First-principles data

* Pt2Si (space group I4/mmm), dilute Se solute: r2SCAN (remark: it replaces Si) enthalpy of solution at saturation 2.22 eV, change in volume on solute incorporation 8.2 Å³ per solute atom
* pyrite-type PtBi₂, Cu at infinite dilution: r2SCAN+rVV10 (remark: it replaces Pt) enthalpy of solution at saturation 0.61 eV, change in volume on solute incorporation -1.2 Å³ per solute atom
* Al₃TiN₄ (space group Pm3̄m), Co at infinite dilution: r2SCAN (remark: it replaces Al) enthalpy of solution at saturation -1.24 eV, change in volume on solute incorporation 1.7 Å³ per solute atom, impurity magnetic moment 1.9 μ_B
* Sc₈C₄N (space group R3̄m), Cu at infinite dilution: r2SCAN (remark: it replaces C) enthalpy of solution at saturation 0.57 eV, change in volume on solute incorporation 12.0 Å³ per solute atom
* V8N (space group P42/mnm), dilute Si solute: r2SCAN (remark: it replaces V) enthalpy of solution at saturation 0.57 eV, change in volume on solute incorporation -1.5 Å³ per solute atom
* Co3Ga2Ge (space group Cmmm), dilute Sb solute: r2SCAN (remark: it replaces Ge) enthalpy of solution at saturation 1.11 eV, change in volume on solute incorporation 7.8 Å³ per solute atom
* ScMn₆Sn₆ (space group P6/mmm), Ca at infinite dilution: r2SCAN (remark: it replaces Sc) enthalpy of solution at saturation 0.23 eV, change in volume on solute incorporation 10.6 Å³ per solute atom
* 2H-NbSe₂, W at infinite dilution: r2SCAN+rVV10 (remark: it replaces Nb) enthalpy of solution at saturation 0.22 eV, change in volume on solute incorporation -5.4 Å³ per solute atom, impurity magnetic moment -0.1 μ_B